First-principles data

Within HSE06-D3(BJ) on r2SCAN+rVV10 geometries, an antiparallel bilayer of HfS2 sliding from AbC AcB to AbC BaC stacking (at +2% biaxial strain, sites lettered from the bottom, anions in capitals) (remark: not checked against measurements) is found to have a change in the electrostatic potential offset (upper vacuum plateau minus lower) of -16.8 mV and a magnitude of ΔP_2D/2 on switching (out-of-plane dipole per unit area) of 0.074 pC/m.

A freestanding 1.55-nm-thick (111)-oriented thin film of NiSi2 (nickel disilicide) (Fm-3m, No. 225) (slab of 15 atomic planes cleaved to leave Si 0.78 Å above the underlying Ni plane on each face, conduction along [10-1] at 300 K) was studied in DFT (r2SCAN) (remark: not checked against measurements), where its width-normalised ballistic conductance for a chemical potential shift of -0.2 eV equals 7.20 G₀/nm, its width-normalised ballistic conductance for a chemical potential shift of -0.1 eV equals 7.99 G₀/nm, its width-normalised ballistic conductance for a chemical potential shift of +0.1 eV equals 10.4 G₀/nm and its width-normalised ballistic conductance for a chemical potential shift of +0.2 eV equals 9.87 G₀/nm.

Within harmonic transition-state theory on RPBE//rev-vdW-DF2, the formation of Mo(CO)* and CO* from Mo(CO)2* on the Mo/N-terminated (001) facet of β-phase Mo2N (remark: the surface itself rearranges; the saddle has no imaginary mode on a rigid slab) is found to have a lg(k_fwd/s⁻¹) at 200 °C of 0.3, a lg(k_fwd/s⁻¹) at 300 °C of 2.5 and a lg(k_fwd/s⁻¹) at 400 °C of 4.1.

an isolated system of one neutral cesium atom and one neutral platinum atom (lowest electronic state found, relative to the separated-atom limit) was studied in scalar-relativistic ωB97M-V (remark: not checked against measurements), where its interaction energy ΔE_int at 0.4 Å equals 8996.6 eV, its interaction energy ΔE_int at 0.45 Å equals 6283.2 eV, its interaction energy ΔE_int at 0.5 Å equals 4544.9 eV, its interaction energy ΔE_int at 0.6 Å equals 2536.3 eV, its interaction energy ΔE_int at 0.7 Å equals 1466.0 eV and its interaction energy ΔE_int at 0.8 Å equals 882.2 eV.

FE Hf0.5Zr0.5O2 (orthorhombic, Pca21, (001) orientation) contacted on both sides by TaN(001) electrodes shorted together (ordered alloy, 8 cation layers thick, TaN (NaCl structure) strained to the film's in-plane lattice, single-domain state, abrupt interfaces, polarization zero at cubic fluorite) was studied in RPBE on r2SCAN+rVV10 geometries (remark: the same calculation in HSE06 missed its lab check; the electrode is strained by up to 6.9%), where its n-type Schottky barrier with polarisation pointing away from the interface equals 1.21 eV, its electron Schottky barrier height with polarization pointing toward the interface equals 0.93 eV, its EF − EV at the interface that the polarisation points away from equals 2.94 eV and its EF − EV at the interface that the polarisation points towards equals 3.22 eV.

Within RPBE//rev-vdW-DF2, HCl* → Cl* + H* on Cl-precovered Mo(110) (8.9 Cl atoms/nm²) (slab cell with a surface area of 1.12 nm²) (remark: the barrier may be too high, as the path starts above the reactants' lowest state; the layer rearranges into a higher form than its reference, and a lower one may exist) is found to have an intrinsic activation energy of the surface step, from the adsorbed reactant of 1.34 eV and a transition-state energy relative to the gas-phase reactant of 1.41 eV.

the reaction B(CF3)Cl2(g) → B(CF3)Cl(g) + Cl(g) was studied in B2GP-PLYP-D3(BJ)//ωB97X-D3(BJ) (remark: not checked against measurements), where its dissociation energy at 0 K equals 5.17 eV.

Within DFT (r2SCAN), the Σ51 (1 1 10)[1-10] symmetric tilt grain boundary in bcc Ta is found to have a radius of the largest sphere that contains no nucleus of 2.06 angstrom.

The (201) surface of HfSi (hafnium monosilicide) (Pnma, No. 62) (outer planes as cut: Hf/Hf/HfSi/Si at depths of 0.0/0.1/0.7/1.4 Å, axes: 6.9 × 3.8 × 5.2 Å) was studied in RPBE//rev-vdW-DF2 (remark: not checked against measurements), where its work function Φ equals 3.3 eV.

Within LAK on r2SCAN geometries, an O atom (bonded to 1 In and 2 Ga; 2.80 Å from the defect) at interstitial H (charge -1; as H on metal; nearest metals Zn at 1.7 Å, In at 1.8 Å, Ga at 2.9 Å, Zn at 3.0 Å and In at 3.2 Å) in amorphous InGaZnO4 (remark: such values missed their lab check; a learned potential made the glass; usually not the lowest form at this charge; includes a lasting rearrangement of the glass) is found to have a ¹⁷O C_Q of 5.44 MHz.

Interstitial Mo in monoclinic hafnium dioxide (spin state with total moment 2 μB for defect charge +2 and 1 μB for defect charge +1, metastable form of the defect at charge +1) was studied in hybrid DFT (HSE06), where its transition level ε(2+/+) measured from the VBM equals 3.56 eV and its transition level ε(2+/+) measured down from the CBM equals 2.16 eV.

A surface Ni atom (bonded to 4 Si, and to Cl of the adsorbate; 0.1 Å above the adsorbate-free surface's top heavy atom) beside reacted Si2Cl6 (split into Cl4Si2 (on Ni and Si) and 2 × Cl (on Si)) on NiSi(010) (clean surface, Pnma indexing, b = shortest axis) (at a coverage of 0.89/nm²) was studied in r2SCAN ΔSCF on r2SCAN+rVV10 geometries (remark: its lab check passed, but had no case like this; the thin slab distorts; the surface is metastable, as it has a lower form; other products may be lower), where its Ni 2p3/2 CLS relative to the substrate component equals -0.92 eV, its Ni 2p3/2 XPS shift due to initial-state effects, measured from the substrate's own peak equals -0.86 eV and its final-state term of ΔEB(Ni 2p3/2) relative to the substrate peak equals -0.06 eV.

The reaction Si* + HfCl4(g) → [1 Hf in Si's place]* + SiCl4(g) at a top Si atom (originally bonded to 4 O) on amorphous SiO2 with 1.4 free OH per nm² (1.45 nm² cell) was studied in RPBE//r2SCAN+rVV10 (remark: not checked against measurements; one patch of a glass that a learned potential made; the site is in a strained three-membered ring; the surface is metastable, as it has a lower form), where its ΔE_conv equals 0.84 eV.

Within ωB97M-V/SMD//B3LYP-D4, the aqueous-phase reaction of HF, aided by H3O⁺, with the silicon nitride model compound Si(NH2)2(OH)-NHSiH3 to break the Si–N bond (1 M pre-complexed etchant, +3 explicit H2O, associative route, alternative to the lowest route found) (remark: this method missed its lab check; ωB97M-V's Si-N barriers are far below those from measured etch rates) is found to have a Gibbs free energy barrier at 25 °C (largest rise from the reactants or any preceding minimum) of 37.7 kJ/mol.

the wet-etch reaction in which aqueous HF2⁻ breaks the Si-Si bond of silicon modeled as a SiH(SiH3)(OH)-SiH3 cluster (3 added explicit waters, c(etchant) = 1 mol/L, along the associative path) was studied in ωB97M-V/C-PCM//B3LYP-D4 (remark: this method missed its lab check; the change with temperature is unreliable), where its common logarithm of the transition-state theory (TST) rate per bond per second in 1 molar etchant at 80 °C equals 2.2.

Cr substituting for Ir at the unstable stacking fault for 1/6[11-2] slip on (111) in Ir (iridium) (Fm-3m, No. 225) was studied in PBEsol on r2SCAN geometries (remark: not checked against measurements; this method finds another magnetic state), where its segregation energy at the site closest to the fault plane (negative = bound) equals 0.117 eV and its segregation energy at the lowest-energy site near the fault (negative = bound) equals -0.118 eV.